Formula  System  Theory  Remark  W 4f7/2 core-level binding energy (CLBE, Fermi-level reference, aligned to one measured peak) [eV]  E_B(W 4f7/2) − E_B(substrate W 4f7/2) [eV]
clean (110) surface of tungsten  surface W atom (bonded to H and 10 W, and to N and Zr of the adsorbate; level with the adsorbate-free surface's top heavy atom) beside reacted Zr(NMe2)4 (split into C8H23N4Zr (on W) and H (on W)), coverage 0.88 per nm²  RPBE ΔSCF on r2SCAN+rVV10 geometries  its lab check passed, but had no case like this; other products may be lower  31.29  -0.10